Crystal & Symmetry & Theory & 300 K resistivity of 8-nm-wide square nanowires from r2SCAN, corrected for spin-orbit interaction where applicable [micro-ohm cm] & Electron transport relaxation time τ$_{tr}$ at 300 K (Drude model, r2SCAN, incl. any SOC correction) [fs] & Electrical resistivity due to phonon scattering at 77 K in the Ziman approximation, using r2SCAN with any correction for spin-orbit interaction [micro-ohm cm] & r²SCAN intraband plasma frequency with spin-orbit coupling correction, if any [eV] & d ln ρ$_e$-ph/dT at T = 300 K (r2SCAN, SOC-corrected where applicable) [% per K] & Resistivity along the most resistive direction divided by that along the least resistive (r²SCAN, any spin-orbit correction included) \\
\hline
Pd$_8$CuGe$_2$ & Immm, #71 & r2SCAN meta-GGA & 26.0 & 19.9 & 2.45 & 4.33 & 0.351 & 1.39 \\